Computed values

1. BiSbTe3 (No. 160): r2SCAN+rVV10 formation energy -0.2 eV/atom
2. YInO3 (Pnma): r2SCAN+rVV10 formation energy -2.9 eV/atom